Simulation summary

HISS gives the (110) surface of tetragonal WNbO4 (I41md, #109) (9.8-Å-thick slab) (remark: doubtful) an electron affinity χ of 4.73 eV.

HSE gives orthorhombic Ba2Sb2O7 (Cmcm, #63) a theoretical Eg of 0.00 eV.

GGA-PBEsol gives hexagonal Ru3GdB2 (P6/mmm, #191) a N(E) within ~0.4 eV of EF of 0.695 states/eV per atom, an electron spin polarization in an energy window around EF of 5.25 % and a maximum site-projected spin moment of 7.010 μB.

GGA-PBEsol predicts that hexagonal Al2Au3Zr (P63/mmc, #194) has a N(E) within ~0.4 eV of EF of 0.422 states/eV per atom.

SevenNet-0 (machine-learned potential) predicts that scandium on the indium site in Bi2Te3-type diindium tritelluride (1/14 substitution) (remark: doubtful: it includes the strain energy of another functional's geometry) has a substitution energy E_sub of -2.42 eV.

HSE predicts that the (001) surface of tetragonal Mn4CaGe6 (I-42m, #121) (13.1-Å-thick slab) (remark: doubtful: it includes the strain energy of another functional's geometry) has a surface energy γ of 0.76 J m⁻².

GGA-PBEsol gives lead on the magnesium site (12-fold site) in anticotunnite dimagnesium silicide (1/16 substitution) a N(E) within ~0.4 eV of EF of 0.253 states/eV per atom.

AM05 predicts that the (101) surface of tetragonal GaPtZr4 (P4/mcc, #124) (6.3-Å-thick slab) has a N(E) within ~0.2 eV of EF of 1.296 states/eV per atom.

GGA-PBEsol gives a slab cut parallel to the (11-20) plane of Al6Cu3Ir (roughly 8 angstroms thick) a cell length a of 7.184 Å, a b of 9.967 Å, an average nearest-neighbor distance ⟨dNN⟩ of 2.452 Å and a thickness d from the bottommost to the topmost atom of 6.364 Å.

DFT-LDA gives a two-dimensional (2D) nanosheet of monoclinic Ta2Te2Se (C2/m, #12) (1L) a work function of 5.10 eV.

DFT-LDA predicts that NbIr3 (Pm-3m) has a N(E) within ~0.4 eV of EF of 0.449 states/eV per atom.

GGA-PBEsol gives the (110) surface of tetragonal Ga2CuAuLa (P4/nmm, #129) (4.3-Å-thick slab) a surface energy γ of 1.21 J m⁻².

HSE gives a neutral sulfur-on-silver antisite defect in orthorhombic AgLaSrS2Te (Cmcm, #63) (supercell size: 36 atoms, reference: pure elements) (remark: doubtful: it includes the strain energy of another functional's geometry) a ΔEf of 1.99 eV.

r2SCAN+D3(BJ)-ATM gives phosphorus on the selenium site (site 4 of 6) in trigonal Pt5Se6Te4 (P3m1, #156) (1/18 substitution) a N(E) within ~0.4 eV of EF of 0.266 states/eV per atom.

MACE-MPA-0 (machine-learned potential) predicts that orthorhombic CdPb2Se2Te (Immm, #71) has a formation energy of -0.47 eV per atom.

r²SCAN gives the (010) surface of orthorhombic Al5Rh6Mn (Cmmm, #65) (12.6-Å-thick slab) a work function of 4.88 eV.

r²SCAN gives a neutral Cu-on-Rh antisite (next to 6 Al and 2 Cu) in Rh6CuAl5 (C2/m) (36-atom cell) an average displacement of first-nearest-neighbor atoms away from the defect site of 0.015 Å and a largest displacement of a host atom of 0.077 Å.

HISS gives the (001) surface of cubic Al5Se8 (F-43m, #216) (5.2-Å-thick slab) (remark: doubtful: it includes the strain energy of another functional's geometry) a surface energy γ of 0.09 J m⁻².

MS-PBEl predicts that Y5PtAu4 (P4/mmm) has a theoretical Eg of 0.00 eV.

r2SCAN+D3(BJ) predicts that a neutral selenium monovacancy (site 2 of 5) in trigonal Ga6Se5S (P3m1, #156) (calculated in a cell of 36 atoms) has an average displacement of first-nearest-neighbor atoms away from the defect site of -0.336 Å and a largest displacement of a host atom of 0.339 Å.

HSEsol gives the (100) surface of tetragonal Ni8Pt (I4/mmm, #139) (3.7-Å-thick slab) (remark: doubtful: the cells may be in different spin or electronic states, so their differences needn't come from the stated change) a magnetic moment per atom of 0.93 μB per atom.

r²SCAN predicts that a neutral barium monovacancy in tetragonal SnAgBa (P4/nmm, #129) (calculated in a cell of 24 atoms) has a N(E) within ~0.4 eV of EF of 0.657 states/eV per atom.

r²SCAN gives Cs2Na3Br5 (C2/m) (remark: doubtful) a mh* (harmonic average over directions) of 1.587 mₑ.

r²SCAN gives orthorhombic CuAsSe (Pnma, #62) a N(E) within ~0.4 eV of EF of 0.129 states/eV per atom.

r2SCAN+D3(BJ)-ATM gives monoclinic V2Al2O7 (C2/c, #15) a formation energy of -2.87 eV per atom.

GGA-PBEsol predicts that rhombohedral Sc4Y4As4BiSb3 (R3m, #160) has a C44 of 62.30 GPa, a highest Γ-point phonon frequency of the simulation cell of 239.5 cm^-1, a ΔE_mix vs. R3m ScYAsSb and R3m ScYAsBi of 1.171 meV per atom, a Poisson's ratio (Hill) of 0.264, a vL (polycrystal) of 4.697 km/s and a transverse wave speed cT in a polycrystalline solid of 2.661 km/s.

PET-OMat-S+D3(BJ) (machine-learned potential) predicts that the (100) surface of orthorhombic SrBaSi (Pnma, #62) (16.8-Å-thick slab) has a surface energy γ of 0.60 J m⁻².

DFT-LDA gives a neutral native tellurium interstitial in rhombohedral Y8GeP3Te4 (R-3m, #166) (calculated in a cell of 32 atoms) a N(E) within ~0.4 eV of EF of 0.339 states/eV per atom.

r2SCAN+D3(BJ) predicts that a two-dimensional (2D) nanosheet of monoclinic TlLiCl4 (C2/m, #12) (1L) has a cleavage energy of 0.19 J m⁻².

r²SCAN gives a neutral aluminum monovacancy in rhombohedral AlCrF6 (R-3, #148) (calculated in a cell of 32 atoms) an average displacement of first-nearest-neighbor atoms away from the defect site of 0.199 Å and a largest displacement of a host atom of 0.201 Å.

optB88-vdW gives a neutral calcium-on-barium antisite defect (site 1 of 5) in orthorhombic CaBa5 (Amm2, #38) (Ca-rich environment, 36 atoms per supercell) (remark: doubtful: it includes the strain energy of another functional's geometry) a ΔEf of 0.17 eV.

mBEEF predicts that a neutral Au-on-Ni antisite (site 2 of 3) in Ni3Au3InSn5 (P3m1) (36-atom cell, from the pure elements) (remark: doubtful: it includes the strain energy of another functional's geometry) has a ΔEf of 0.25 eV.